{"compound": "gaseous acetylacetone (enol) (Hacac)", "system": "O atom (bonded to H and C; donating an H bond to O), single molecule in vacuum", "method": "HSE06 ΔSCF on r²SCAN+rVV10 geometries", "O 1s binding energy (referenced to the vacuum level, calibrated to one measured line) [eV]": 538.66, "O 1s CLS relative to O coordinated to 2 H in an isolated H2O molecule [eV]": -1.24}
{"compound": "amorphous InGaZnO4 quenched at 3 K/ps", "system": "O atom (bonded to 2 In and 2 Zn at 1.94 to 2.27 Å), quenched sample no. 5, free of defects", "method": "LAK on r²SCAN geometries", "remark": "such values missed their lab check; a learned potential made the glass", "C_Q(¹⁷O) [MHz]": 2.28}
{"compound": "gas-phase DEA reaction IrCl2(OH) + e⁻ → IrCl(OH)⁻ + Cl", "method": "r²SCAN-D4//ωB97X-D3(BJ)", "remark": "not checked against measurements; a ground state's spin is unsure", "thermochemical threshold at 0 K [eV]": 0.53}
{"compound": "Ti(CH2)(CH3)* dissociation into Ti(CH3)* and CH2* on the N/Ti-terminated TiN(100) surface", "method": "rev-vdW-DF2", "length of the breaking Ti-C bond in the transition state [Å]": 3.07, "absolute value of the transition-state imaginary frequency, frozen slab [cm-1]": 356, "q_ads(TS), net Bader charge [e]": 0.17, "ZPE(TS) − ZPE(reactant state) [eV]": 0.01}
{"compound": "gas-phase CO⁺ formation via e⁻ + Rh(SiH3)(CO)2 → Rh(SiH3)(CO) + CO⁺ + 2e⁻", "method": "PBE0-D3(BJ)//ωB97X-D3(BJ)", "remark": "not checked against measurements", "thermochemical threshold at 0 K [eV]": 15.61}
{"compound": "Cl on O's site in amorphous In-Ga oxide (In:Ga = 2:1)", "system": "at an O site originally bonded to Ga at 1.85 Å, In at 2.07 Å, In at 2.11 Å, Fermi level at the conduction band minimum, against ½Cl2 and ½O2", "method": "DFT-HSE06", "remark": "a learned potential made the glass; not checked against measurements; one site in one model; may include the glass's own relaxation", "charged-state formation energy (q = +1) [eV]": 1.85, "charged-state formation energy (q = -1) [eV]": 4.99}
{"compound": "a shorted capacitor of tetragonal (P42/nmc) Hf0.5Zr0.5O2 (100) between Ti-ended TiN(111) electrodes", "system": "8 cation planes thick, ordered alloy, clamped to the polar phase's lattice, pseudocubic indices, fourfold axis in the plane along the polar phase's long axis, rock-salt TiN strained to fit the film, abrupt single-domain model, at the narrower of its two interfaces", "method": "r²SCAN+rVV10", "remark": "not checked against measurements", "number of contacts from film Hf to electrode Ti, normalized by interface area [per nm²]": 11.4, "minimum d(Hf–Ti) across the interface (film Hf, electrode Ti) [Å]": 2.88, "average Hf(film)–Ti(electrode) contact distance [Å]": 3.22}
{"compound": "gas-phase dissociation AlH(OiPr)⁺ → AlH + OiPr⁺ (rearranged)", "method": "ωB97M-V//ωB97X-D3(BJ)", "remark": "not checked against measurements", "E_diss at 0 K [eV]": 2.32}
{"compound": "interstitial H in amorphous In-Zn-O with an In/Zn atomic ratio of 1/2", "system": "156-atom cell, configuration 1", "method": "HISS + transition-state theory with r²SCAN prefactors", "remark": "a learned potential made the glass; the activation energy is too high, to judge by measurements", "activation energy for defect diffusion (charge +1, 100–400 °C) [eV]": 1.19, "log₁₀(D₀ / cm² s⁻¹) for charge state +1, 100–400 °C": -1.2}
{"compound": "cleavage of adsorbed CH3NC(CH3)(O)NCH3 into a surface-bound N,N'-dimethylacetamidinate ligand and one oxygen adatom on Ru(10-11)", "system": "Me-amd: N,N'-dimethylacetamidinate", "method": "r²SCAN+rVV10//rev-vdW-DF2", "remark": "the same calculation in rev-vdW-DF2 missed its lab check", "energy barrier for the surface reaction from the adsorbed initial state [eV]": 0.45}
{"compound": "the gas-phase dissociation Si2H5Cl → SiH2ClSiH2 + H", "system": "parent molecule: chlorodisilane", "method": "CCSD(T)//ωB97X-D3(BJ)", "remark": "not checked against measurements", "dissociation energy at 0 K [eV]": 3.76}
{"compound": "gaseous IrCp(py)", "system": "name: (cyclopentadienyl)(pyridine)iridium", "method": "ωB97X-D3(BJ)", "shortest center-to-ligand Ir-C distance [Å]": 2.185, "center-to-ligand d_max(Ir–C) [Å]": 2.280, "d(Ir–N) [Å]": 3.021, "θ(Cp-Ir-N) [degrees]": 144}
{"compound": "CF3COOH on dimer-reconstructed diamond(100) (2×1) with a single H on each dimer atom", "system": "molecular adsorbate, areal density 0.99 nm⁻²", "method": "r²SCAN+rVV10", "Bader net charge on the adsorbed molecule or its fragments [e]": -0.03, "shift in the local vacuum level above the surface upon adsorption [eV]": 0.17}
{"compound": "beta-trisilicon tetranitride", "system": "nitrogen self-interstitial, spin magnetic moments of 1 and 0 μB in charge states +2 and +1, respectively", "method": "HSE06 + one-dimensional multiphonon theory", "remark": "such values missed their lab check badly, and real capture can be far faster", "hole capture cross-section σp at 300 K via direct multiphonon emission, defect charge q = +1 before capture [cm²]": 2.5e-24, "hole capture cross-section σp at 450 K via direct multiphonon emission, defect charge q = +1 before capture [cm²]": 2.5e-22, "hole capture coefficient Cp at 300 K by direct multiphonon capture, initial charge state +1 [cm³/s]": 2.9e-17}
{"compound": "unsupported (001) nanosheet comprising 2 cationic layers of orthorhombic Pca21-ZrO2", "system": "27 Å² surface cell, each face with 2 O replaced at 2 F per O, polar along [001], faces identified by polarization as cut", "method": "one-shot HSE06 on r²SCAN+rVV10 orbitals and geometries", "remark": "not checked against measurements; the film left that phase as it relaxed, and what it became depends on the search; rough, as the bare film leaves this phase", "ΔE per O → 2 F exchange vs. the bare slab (HF in, H2O out, negative if favorable) [eV]": -2.182}
{"compound": "Cu3Pt", "space_group": "Pm-3m", "system": "antiphase boundary on (001), with a shift of 1/2[110]", "method": "DFT-r2SCAN", "remark": "this method missed its lab check", "fault energy per unit area [mJ/m²]": -15.2}
{"compound": "amorphous In-Ga-Zn oxide (In:Ga:Zn = 1:4:1)", "system": "O atom (bonded to 2 Ga and 1 Zn at 1.87 to 2.04 Å), defect-free, quenched sample 2", "method": "r²SCAN with semicore states", "remark": "such values missed their lab check; a learned potential made the glass", "C_Q(¹⁷O) [MHz]": 5.80}
{"compound": "host O atom near the interface of a-HfO2 on a-InGaZn4O7", "system": "2.7 Å into the amorphous InGaZn4O7 from interface 1, total charge +1, reaction: O-H → H on another O, sought towards the channel's middle", "method": "DFT-r2SCAN", "remark": "one path at one site in one model; only H's modes are counted, with one too many at the saddle; not checked against measurements", "ZPE correction to the forward barrier (H) [eV]": -0.104, "zero-point energy contribution to the forward reaction barrier for deuterium [eV]": -0.074, "zero-point shift of the backward barrier, protium [eV]": -0.108, "zero-point energy correction to the reverse barrier for deuterium [eV]": -0.077, "ZPE(final state) − ZPE(initial state), H isotope [eV]": 0.004, "change in reaction energy due to zero-point energy, deuterated [eV]": 0.003}
{"compound": "orthorhombic Au2PbP2", "space_group": "Cmcm, no. 63", "system": "structure optimized with r2SCAN, axes chosen so that b > c > a", "method": "HSE06 + Boltzmann transport with a constant relaxation time", "remark": "the same calculation in r2SCAN missed its lab check on Hall coefficients for a constant mean free path", "ordinary RH (B ∥ a, B → 0, 295 K) [×10⁻¹⁰ m³/C]": 3.76, "ordinary Hall coefficient for B ∥ b and ωcτ ≪ 1 at 295 K (RH < 0 for electrons) [×10⁻¹⁰ m³/C]": -1.18, "295 K low-field ordinary Hall coefficient (B along c, electrons negative, holes positive) [×10⁻¹⁰ m³/C]": 0.150, "ordinary RH at 295 K (low-field limit, directional average, negative if electron-like) [×10⁻¹⁰ m³/C]": 0.909}
{"compound": "NiSi2", "space_group": "Fm-3m", "system": "Ni vacancy", "method": "RPBE + dilute-defect thermodynamics", "remark": "not checked against measurements; the real crystal may never be dilute in its defects", "E_f,eff (low T, stoichiometric composition) [eV]": 0.69}
{"compound": "(110) surface of molybdenum with a 2×1 superstructure of oxygen in threefold hollows at half-monolayer coverage", "system": "surface Mo atom (bonded to H, O and 10 Mo; 1.1 Å below the adsorbate-free surface's top heavy atom) beside reacted acetylacetone (enol) (split into C5H7O2 (on Mo) and H (on Mo)), surface concentration Γ = 0.89 nm⁻²", "method": "r²SCAN+rVV10", "remark": "other products may be lower", "interatomic distance between bonded Mo and H atoms [Å]": 1.87, "interatomic distance between bonded Mo and O atoms [Å]": 2.04, "length of the shortest molybdenum–molybdenum bond [Å]": 2.65, "largest bonded Mo–Mo distance [Å]": 3.18}
{"compound": "cubic rhodium aluminide", "space_group": "Pm-3m, no. 221", "system": "one H atom captured by the Al monovacancy, H coordination: 2 Rh + 1 Al", "method": "DFT-r2SCAN", "ħω_min of the three H normal modes (frozen host) [meV]": 56, "intermediate ħω of the three localized H modes in a rigid host lattice [meV]": 133, "highest vibrational mode energy ħω of H (host atoms fixed) [meV]": 145}
{"compound": "MoO(NH3)* dissociation to MoO* + NH3* on β-Mo2N(001) (Mo/N termination)", "method": "harmonic transition-state theory on RPBE//rev-vdW-DF2", "remark": "the program warned about an electronic state", "log10 of the backward rate constant in site⁻¹ s⁻¹ at 300 °C and unit coverages": 5.3}
{"compound": "AlH3(N(CH3)3) adsorbed on Ir(111)", "method": "rev-vdW-DF2", "ΔE_ZPE,ads [eV]": 0.06, "net adsorbate charge (Bader partitioning of the electron density) [e]": 1.43, "ΔWF on adsorption, 1.03 nm² per adsorbate [eV]": -2.84, "highest unscaled harmonic adsorbate frequency ω_max [cm-1]": 3044}
{"compound": "wurtzite GaN alloyed with Sc at 33.3% of cation sites, with Sc filling contiguous (0001) planes in turn", "system": "unstrained Ga32Sc16N48 supercell", "method": "DFT-PBEsol", "remark": "the same calculation in r2SCAN+rVV10 missed its lab check", "electronic dielectric constant in the basal plane": 6.35, "out-of-plane optical dielectric constant (parallel to c)": 6.36}
{"compound": "gaseous (tert-butylimido)tris(dimethylamido)tantalum (Ta(NtBu)(NMe2)3)", "system": "C atom (bonded to 3 H and C; one of 3 alike), single molecule in vacuum", "method": "r²SCAN on r²SCAN+rVV10 geometries", "ground-state partial charge on C from Bader analysis [e]": 0.00, "q_Bader(C) with the core hole (hole charge included) [e]": -1.11}
{"compound": "BF3 adsorbed on α-quartz SiO2(0001) with 9.7 geminal silanols per nm²", "system": "coverage 0.70 per nm², intact", "method": "r²SCAN+rVV10", "surface preparation energy (distortion to the adsorption geometry) [eV]": 0.46, "adsorbate contribution to the deformation energy [eV]": 1.06, "ΔE_int of the deformed adsorbate and slab [eV]": -2.18, "non-local dispersion part of the adsorption energy [eV]": -0.17, "zero-point vibrational energy difference upon adsorption [eV]": 0.03, "highest harmonic ν̃ of the adsorbate [cm-1]": 1279}
{"compound": "gaseous BH(AsH3)", "system": "name: (arsine)hydridoboron", "method": "r²SCAN-D4//ωB97X-D3(BJ)", "remark": "not checked against measurements", "VDE (rearranged anion) [eV]": 1.00}
{"compound": "amorphous In-Ga-Zn oxide (In:Ga:Zn = 4:1:1)", "system": "In atom (neighbours O at 2.01, 2.04, 2.12 and 2.14 Å; nearest metal Zn at 2.90 Å; 4.53 Å from the defect) at an O vacancy (charge +1; the missing O was bonded to 1 In, 1 Ga and 2 Zn; nearest metals Ga at 1.8 Å, In at 2.3 Å, Zn at 2.3 Å, Zn at 2.5 Å and Zn at 3.4 Å)", "method": "LAK on r²SCAN geometries", "remark": "a learned potential made the glass; it may ionize in a larger cell; this form is never the stable one in HSE06", "s-channel spin population in the atom's projector augmented-wave sphere [electrons]": 0.003, "p-electron spin moment of the atom within its PAW sphere [electrons]": 0.002, "atomic d spin population ρd within the PAW radius [electrons]": 0.001}
{"compound": "amorphous AlOF", "system": "reaction Al(CH3)2* + F* + Al(CH3)3(g) → Al(CH3)3* + AlF(CH3)2(g) at a top Al atom (originally bonded to 4 F and 2 O), in a rebuilt form of the surface, 1.39 nm² cell", "method": "ωB97M-V//r²SCAN+rVV10", "remark": "not checked against measurements; a state may be metastable; one site of one small amorphous model", "ΔE_uptake of the ligand [eV]": 1.77}
{"compound": "gas-phase reaction In(NEt2)3 + H2O → In(NEt2)2(OH) + HNEt2", "method": "transition-state theory on ωB97M(2)//PBE0-D3(BJ)", "remark": "not checked against measurements; the saddle lies below the separated products; the reactants first form a complex; the barrier from the reactants' complex may be much higher", "common logarithm of the pseudo-unimolecular rate constant in s⁻¹ at 200 °C with the co-reactant at 100 Pa": 6.7, "common logarithm of the pseudo-unimolecular rate constant in s⁻¹ at 300 °C with the co-reactant at 100 Pa": 5.8, "common logarithm of the pseudo-unimolecular rate constant in s⁻¹ at 400 °C with the co-reactant at 100 Pa": 5.2}
{"compound": "CO2 adsorbed on the silicon-terminated (112) face of tetragonal MoSi2 already covered with 7.3 oxygen atoms per square nanometer", "system": "1.24 nm² surface supercell", "method": "rev-vdW-DF2", "remark": "the surface itself rearranges; the layer rearranges into a lower form than its reference; the layer has a lower arrangement that the search missed; may include a further rebuilding of the surface", "smallest bond length between O of the adsorbate and Si of the surface [Å]": 1.77, "smallest bond length between C of the adsorbate and Si of the surface [Å]": 1.94, "O–C bond length in the adsorbate [Å]": 1.31}